With HSE06 with r²SCAN's spin-orbit shift, we obtain for MoSe2 on ZrS2 a calculated energy gap of ZrS2 of 1.98 eV and a calculated energy gap of MoSe2 of 1.79 eV.

Calculations on Ti3Zn [Pm-3m] with r2SCAN meta-GGA yield a modulus of rigidity of 55 GPa and a modulus of elasticity of 142 GPa.

Calculations on an Yb(111)/ε-GaSe(0001) junction with r²SCAN+rVV10 (remark: this method failed a lab check: work of separation) yield a work of separation per unit area of 1.14 J/m^2.

With HSE06 with r²SCAN's spin-orbit shift, we obtain for monolayer MoSe2 stacked on monolayer WS2 a calculated energy gap of WS2 of 2.04 eV and a calculated energy gap of MoSe2 of 1.79 eV.